At the DD-r²SCAN level, interstitial Mn in diamond-cubic Ge (Fd-3m) (in its lowest form at each charge) shows a relaxation volume for q = +1, EF at the VBM of 12.4 Å^3, a relaxation volume at charge +1, Fermi level at the bottom of the conduction band of 20.2 Å^3, a dE_f/dε_∥ ((001) biaxial strain, tension positive, charge state +1, EF = E_VBM) of -75 meV/%, a strain sensitivity of the defect formation energy under [110] uniaxial tensile stress, signed minimum over orientations (q = +1, Fermi level at VBM) of -45 meV/% and an upper limit over orientations of the formation energy vs. tensile strain slope, uniaxial stress along [110], charge +1, Fermi energy at the valence band edge of -28 meV/%.
According to r²SCAN, GaN (P63mc) with Si on 1.39% of the N sites (6.1×10²⁰ cm⁻³) (periodic array of neutral dopants, at the undoped r2SCAN lattice, no spin-orbit coupling) (remark: not checked against measurements; the valence band edge is ill-defined) has a majority-spin VB edge shift (doped − undoped), lowest split level of -0.069 eV, a spectral weight, lowest split VBM level (majority spin) of 74 %, a ΔE_VBM (doped − undoped, 2nd-lowest sublevel, maj. spin) of 0.653 eV and a spectral weight of the second-lowest VBM-derived level (majority spin) of 17 %.
According to HSE06, tetragonal barium rhodium germanide (BaRh2Ge2) (I4/mmm) (relaxed using the r2SCAN functional) has a ballistic conductance per unit area across the (001) plane of 0.262 ×10¹⁵ S/m², a ballistic conductance per unit area across the (100) plane of 0.188 ×10¹⁵ S/m², a ballistic conductance per unit area across the (110) plane of 0.193 ×10¹⁵ S/m², a ballistic conductance per unit area across the (101) plane of 0.216 ×10¹⁵ S/m² and a ballistic conductance per unit area across the (111) plane of 0.205 ×10¹⁵ S/m².
At the rev-vdW-DF2 level, the reaction CH3NH* → CH3* + NH* on Si/Ti-terminated C54-TiSi2(131) (axes a < b < c) shows a dTS(C-N), breaking bond of 1.89 Å, a magnitude of the imaginary vibrational wavenumber at the saddle point, slab kept rigid of 592 cm^-1, a net atomic Bader charges summed over the adsorbate in the transition state of -1.05 e and an E_ZPE(TS) − E_ZPE(IS) of -0.14 eV.
At the PBE0-D3(BJ) level, the gas-phase reaction Si2H6 + HF → SiH2(SiH3)F + H2 shows a reaction enthalpy at 298 K of -93.2 kJ mol⁻¹ and a reaction entropy ΔSr (298 K, 1 bar) of -7 J/(mol K).
At the r²SCAN on HSE06 geometries level, N on O's site next to interstitial H in anatase TiO2 (I41/amd) (charge +1, spin 1/2, about Cs symmetry, nucleus: O with 3 Ti at 1.92 to 1.99 Å, 2.61 Å from the atom with the most spin, mean of 2 alike) (remark: this charge is never the stable one) shows a ¹⁷O quadrupolar coupling constant CQ of -1.05 MHz and a spin-up minus spin-down electron count in the atom's Voronoi cell of 0.010 electrons.
According to r²SCAN, vacancy-mediated migration of Ni in hexagonal titanium diboride (TiB2) (P6/mmm) (replacing titanium, paired with a vacancy on the Ti sublattice, rich limits from elemental solids or vacancy formation energy falling to zero, secondary compounds ignored) (remark: this method missed its lab check; may not be converged with the cell's size; an upper bound; diffusion in real samples may be far faster) has an Ea for diffusion, equilibrium cv, Ti-rich of 9.86 eV and an Ea for diffusion, equilibrium cv, B-rich of 6.49 eV.
According to r²SCAN, cubic PtSbS (P2_13) (relaxed using the r2SCAN functional) has a ballistic conductance per unit area across the (001) plane of 0.273 ×10¹⁵ S/m², a ballistic conductance per unit area across the (110) plane of 0.270 ×10¹⁵ S/m² and a ballistic conductance per unit area across the (111) plane of 0.274 ×10¹⁵ S/m².